Calculated properties

According to r2SCAN, orthorhombic Cu6STe5 (Pmm2, no. 25) (+1.5% (001) biaxial strain) has a computed band gap of 0.00 eV.
According to r2SCAN, Li3PS4 (I-42m) (+2% uniaxial strain along [110]) has an energy relative to the unstrained cell of 0.734 meV/atom and a uniaxial stress, positive in tension of 0.590 GPa.
At the PBE level, tetragonal Ba2O6SnTi (P4/mmm, no. 123) (+1% biaxial (110) strain at constant perpendicular cell length) (remark: doubtful) shows a hole mass (harmonic mean over directions) of 1.311 m_e.
According to PBEsol, tetragonal Co8Mo3Ti (P-4m2, no. 115) (-1% (001) biaxial strain) has a volume of 11.5 Å³/atom.